First-principles data

| Compound | System | Functional | Remark | Result |
|---|---|---|---|---|
| the reaction Ta(CH3)2(NH3)Cl2* → Ta(CH3)2Cl2* + NH3* on N-terminated ε-TaN(10-11) | - | harmonic transition-state theory on rev-vdW-DF2 | this method missed its lab check on barriers; a stray imaginary mode, so a lower structure may lie near | log10 of the rate constant of the forward reaction in s⁻¹ at 200 °C 5.0; log10 of the rate constant of the forward reaction in s⁻¹ at 300 °C 6.5; log10 of the rate constant of the forward reaction in s⁻¹ at 400 °C 7.6; log10 of the reverse rate constant in s⁻¹ at 300 °C, per site at unit coverages -0.6 |
| Br/Ru(0001) with 15.9 Br atoms nm⁻² adsorbed on the originally clean surface | 0.76 nm² cell | r2SCAN+rVV10 | a rebuilt layer, which a real surface needn't reach | no. of broken back bonds (whole cell) 17 |
| Hf0.5Zr0.5O2:Sc (Pca2₁, 6.25% cation-site substitution, 1.56% of O sites vacant for charge balance) | (111) film at +1% biaxial strain, one quasi-random Hf15Zr15Sc2O63 cell | DFT-LDA | not checked against measurements | mean static dielectric constant at fixed strain 23.7; through-thickness static dielectric constant at fixed strain 22.9; ⟨ε∞⟩ 5.28; static relative permittivity εr along the long axis a at constant strain 20.5; ε22^S (static) 25.3; ε33^S (static, polar axis c) 25.2 |
| surface formed by adsorbing HF on bare InP(110) at an areal density of 0.7 nm⁻² | 1.47 nm² cell | r2SCAN+rVV10 | - | initial mean Bader charge of surface In later bonded to 1 added F 0.87 e; mean Bader charge of surface In bonded to 1 added F, after modification 1.25 e; average backbond length to P before the modification for surface In bound to 1 of the added F (intact backbonds only) 2.512 Å; mean In–P back-bond length after modification, intact back bonds of surface In bonded to 1 added F 2.566 Å |
| Si36F8O68 model of FSG (SiOF) containing 7 atom % F | reaction Si-F + H2 → Si-H + HF of one molecule with one Si-F bond, at one 1.59 Å bond picked as typical, with the attacked Si bonded to 1 F and 3 O, and the leaving F to 1 Si, before the molecule comes | r2SCAN+rVV10 | the glass is a bond-switching model | Bader charge on Si at the site of attack 3.28 e; q_Bader(leaving F) -0.85 e |
| the reaction O2* → 2 O* on Ni/Si-terminated NiSi(111) | - | RPBE//rev-vdW-DF2 | it probably has a faster way to split | transition-state energy relative to the adsorbed reactant 0.01 eV; ETS − E(gas-phase reactant) -2.49 eV |
| amorphous form of InGaZnO4 | O atom (bonded to 2 In, 1 Ga and 1 Zn; 2.96 Å from the defect) at an O vacancy (charge +2; the missing O was bonded to 3 In; nearest metals In at 2.1 Å, In at 2.2 Å, In at 2.2 Å, Zn at 3.0 Å and In at 3.2 Å) | HSE06 on r2SCAN geometries | such values missed their lab check; a learned potential made the glass | ¹⁷O quadrupole coupling constant (C_Q) 2.34 MHz |
| F-for-O substitution in amorphous In-Zn oxide with 1 In to every 1 Zn | at an O site originally bonded to In at 2.08 Å, In at 2.09 Å, In at 2.26 Å, In at 2.33 Å | r²SCAN | a learned potential made the glass; not checked against measurements; one site in one model | reaction energy ΔE for V_O (charge +2) + ½F2 → filled site (charge +1) with EF at the conduction band minimum (negative if favourable) -4.09 eV |
| gaseous Y(OH)3⁺ | doublet, cation of: trihydroxoyttrium | ωB97X-D3(BJ) | - | zero-point energy 1.011 eV; minimum harmonic frequency ω_min 99 cm-1; highest harmonic frequency ω_max 3948 cm-1 |
| the aqueous cleavage of the Si-H bond of SiH(GeH3)F-H (a cluster model of SiGe) by F⁻ | 3 further explicit waters, etchant at 1 mol/L, associative path | ωB97M-V/SMD//B3LYP-D4 | this method missed its lab check | free energy of the pre-reaction complex with respect to the isolated reactants at 25 °C 40.2 kJ mol⁻¹; free energy of the adduct intermediate relative to the isolated reactants at 25 °C -0.7 kJ mol⁻¹; Gibbs energy of the second transition state relative to the separated reactants (Si-O forms, Si-H breaks and 2 H transfers, 25 °C) 94.8 kJ/mol; product-complex free energy at 25 °C, referenced to the free reactants -84.9 kJ mol⁻¹ |
| isolated W atom on free-standing monolayer 1H-MoS2 with one Nb-for-Mo substitution | - | RPBE on r2SCAN+rVV10 geometries | not checked against measurements; the path crosses beside the opening; assumes that the spin changes freely; a lower state that displaces an atom of the sheet isn't counted | penetration barrier through the sheet from the most stable site 2.59 eV |
| amorphous hydrogenated silicon carbide (a-SiC:H) containing 42 at.% hydrogen (Si40C44H60 model) | reaction Si-CH3 + HF → Si-F + CH4 of one molecule with one Si-CH3 bond, at one 1.86 Å bond picked as typical, with the attacked Si bonded to 4 C, and the leaving C to 3 H and 1 Si at angles of 107°, 113° and 114° to the bond | transition-state theory on r2SCAN+rVV10 | not checked against measurements; the glass is a bond-switching model; other bonds change too; may be several orders of magnitude too high; no tunnelling or back reaction | intrinsic rate constant at 25 °C with the molecule in place at the bond (log10 of the value in s⁻¹) -16.1; common logarithm of the rate per bond in s⁻¹ at sorption equilibrium with 1 bar of gas at 25 °C -22.2 |